Computed values

## BaSrS₄ (P4/nbm)
r2SCAN+rVV10 results
volume: 25.4 Å³/atom